First-principles data

Crystal & Space group & Functional & Nearest-neighbour Ga–Ga distance [Å] & First-neighbor distance r(Mg–Ag) [Å] & First-neighbor distance r(Mg–Ga) [Å] \\
\hline
Mg3AgGa & C2/m & r2SCAN meta-GGA & 2.70 & 2.79 & 2.80 \\